Simulation summary

Q: What does PBE0-1/3 give for KBr2 [C2/m] (+4.5% biaxial strain in the (100) plane) (remark: without LO-TO splitting)?
A: The top optical phonon is 196 cm-1.

Q: What does MVS give for BaNa$_4$P$_2$ [No. 166]?
A: The mean electron mass is 0.22 m_e.